Calculated properties

1. KCd2F5 in Immm, (100) surface, 8.7 Å film: PBEsol electron affinity χ 3.60 eV
2. BaCeN2(11-20) slab in P63/mmc, No. 194, 3.6 Å thick film: PBEsol (remark: doubtful: this method may have relaxed the cell to another structure than the given one) electron affinity χ 1.20 eV
3. FeAsO4 in Pmn21, (100) surface, 5.8 Å film: PBEsol (remark: not the ground state) electron affinity χ 6.61 eV
4. MgBeZn2Te4(11-20) slab in P3m1, No. 156, 6.4 Å thick film: HISS electron affinity χ 3.21 eV
5. ZnPS3 in R-3, No. 148, two-dimensional structure, 1 layer thick: rVV10 electron affinity χ 4.27 eV
6. beta-SrHfS3(100) slab, 7.0 Å thick film: r2SCAN+D3(BJ)+SOC electron affinity χ 3.94 eV
7. Cu2CdSiS4(100) slab in I-42m, No. 121, 13.5 Å thick film: SCAN+rVV10 electron affinity χ 5.05 eV
8. InRhF6 in C2/m, No. 12, two-dimensional structure, 2L: HSE06+D3 electron affinity χ 4.99 eV